Simulation summary

Task: estimate the DFT (r2SCAN) result for L21 Rh$_{2}$MnGe.
Answer: magnetisation 1.06 T and spin polarisation at Fermi level 83 %
In experiments on it, the saturation moment per atom is 1.16 μB (L2_1 Heusler).

Task: estimate the DFT (r2SCAN) result for La$_{2}$AgGa$_{10}$ (space group No. 139).
Answer: volume 20.0 Å³/atom

Task: estimate the DFT (r2SCAN) result for Na$_{4}$AuTl (space group No. 69).
Answer: calculated band gap 0.00 eV

Task: estimate the DFT (r2SCAN) result for MgAg3Zn (space group C2/c).
Answer: states at the Fermi level 0.26 per eV per atom

Task: estimate the DFT (r2SCAN) result for LuOsB$_{4}$ (space group No. 55).
Answer: interband ε2 (0.5 eV) 36, interband ε2 (0.75 eV) 25, interband ε2 (1 eV) 19, interband ε2 (1.25 eV) 17, interband ε2 (1.5 eV) 14 and interband ε2 (2 eV) 12

Task: estimate the DFT (r2SCAN) result for Ta3AsTe3 (space group P63/m).
Answer: electrons per atom (filled shells, Te 5s) 1.8, band centre from the Fermi level (filled shells, Te 5s) -12.12 eV, electrons per atom (filled shells, Te 5p) 4.2 and band centre from the Fermi level (filled shells, Te 5p) -3.90 eV

Task: estimate the r2SCAN+rVV10 result for Y$_{4}$InS$_{2}$ (space group No. 63).
Answer: elastic constant (C44) 30.1 GPa, elastic constant (C55) 47.0 GPa and elastic constant (C66) 72.5 GPa

Q: What does DFT (r2SCAN) give for Sr2ScOsO6 (space group P21/c)?
A: The mean spins with what they induce (Os) is 2.83 μB.